| Compound | Symmetry | System | Functional | Remark | Result |
|---|---|---|---|---|---|
| ZB InAs | - | Hf_In | DD-RSH-CAM | further charges may be stable | (+1/0) charge transition level above the VBM 0.47 eV; (+1/0) charge transition level below the CBM 0.00 eV |
| ferroelectric NbLiO3 | No. 161 | Nb_Li | DD-RSH-CAM | - | (+4/+3) charge transition level above the VBM 4.36 eV; (+4/+3) charge transition level below the CBM 1.85 eV; (+3/+2) charge transition level above the VBM 4.63 eV; (+3/+2) charge transition level below the CBM 1.58 eV |